First-principles data

Formula, Symmetry, Case, Method, Mean density of states in a window of roughly ±0.4 eV centred on E_F [states/eV per atom]
TaNbC2, P-6m2, -, optB88-vdW, 0.722
MoPI, "P63mc, no. 186", "S substitutional on I, 1/8 substitution", LDA, 0.295
Zr3Ta2C5, "R-3m, no. 166", "N substitutional on C (site 3 of 3), 20% N doping", PBE, 0.274
tetragonal WSi2, "I4/mmm, no. 139", "Mo substitutional on W, -2.4% biaxial strain in the (001) plane, 1/9 doping", PBE, 0.149
Mo2CuNiAl8, P4/mmm, "neutral Mo vacancy (next to 8 Al and 2 Ni), 24-atom cell", LDA, 0.381
MnP-type PtSi, -, "Al substitutional on Si, 12.5% Al doping", PBE, 0.218
ThAs, "Fm-3m, no. 225", -, r2SCAN, 0.553
Ti2ZrN3, "I4/mmm, no. 139", "Sn substitutional on Ti, 1/10 substitution", LDA, 0.374
Ga2AsBi, "R3m, no. 160", -, r2SCAN, 0.084
Mo3ReTe8, "Pmm2, no. 25", -, PBE, 0.236
TiCo2NiSi5, Imm2, "Zr substituting for Ti, 1 in 4", PBEsol, 0.390
MoGaAs, I4mm, "Pb substituting for Mo, 20% Pb", r2SCAN, 0.442
LiAuCuIn, "F-43m, no. 216", "neutral Au on the In site, supercell size: 32 atoms", PBEsol, 0.266
Hf3TaSe7Te, "P3m1, no. 156", "Re substitutional on Ta, 1/4 substitution", rev-vdW-DF2, 0.212
ordered LaCI0.5Br0.5, -, "neutral La vacancy (5-fold site) in a sheet, supercell size: 24 atoms", PBEsol, 0.264
MgSc2Ga2, "P4/mbm, no. 127", "neutral Ga self-interstitial, supercell size: 30 atoms", PBEsol, 0.632